Simulation summary

PET-OMat-S (machine-learned potential) predicts that Sr3Mg2Cu2As4 (P-3m1) has a Voigt–Reuss–Hill shear modulus of 37.51 GPa, a Young's modulus (Voigt–Reuss–Hill average) of 90.63 GPa, a C11 of 115.3 GPa, a C12 of 31.35 GPa, a C13 of 24.90 GPa and a C33 of 80.99 GPa.
r2SCAN+rVV10 gives PbSi7C2Ge6 (Imm2) a DOS near EF (about ±0.4 eV) of 0.192 states/eV per atom.
HSE06 predicts that W2NbIr (Ama2) has a calculated bandgap of 0.00 eV.
SOGGA11 gives IrSnS (P2_1/c) (remark: doubtful) a directional harmonic mean hole mass ⟨1/mh*⟩⁻¹ of 0.425 mₑ.
PBEsol gives ZrMo2N (P4/nmm) a frequency of the lowest Γ-point optical mode (negative values denote imaginary frequencies) of 95.23 cm⁻¹, an ab-plane electron-phonon resistivity at 300 K of 19.48 μΩ-cm, a phonon resistivity ρph parallel to c at T = 300 K of 54.48 μΩ-cm, an electron-phonon coupling constant λ of 0.498 and a mean free path le of conduction electrons at 300 K of 6.635 nm.
SevenNet-l3i5 (machine-learned potential) predicts that Hf5Cd (P4/mmm) has a V/N of 22.3 Å³ per atom.
WC gives ZrNi2Si2 (I4/mmm) (under 5 GPa) a DOS near EF (about ±0.2 eV) of 0.595 states/eV per atom.
PET-OMat-S (machine-learned potential) predicts that RbPtO6I (P312) (+0.8% equibiaxial strain in (11-20)) has a V/N of 17.4 Å³ per atom.